DFT results

| Compound | Symmetry | Method | Result |
|---|---|---|---|
| C₂₆H₃₆N₄O₈Zn | P1̄, triclinic | r²SCAN+rVV10 | cell volume per atom 8.6 A^3/atom |
| TlIn2CrBr6 | P21/c | r²SCAN+U+rVV10 | ΔE_hull 59 meV atom⁻¹; mass per unit volume 5.22 g/cm³; ΔHf (incl. SOC) -0.834 eV/atom |
| cesium bismuth uranium sulfide Cs₃BiU₂S₉ | P3̄m1, trigonal | r²SCAN+rVV10 | valence-band separation Ev1 − Ev2 0.00 eV |
| ScZr₂Mn intermetallic | I4/mmm, tetragonal | r²SCAN | resistivity × MFP, worst axis 28.9 ×10⁻¹⁶ Ω m² |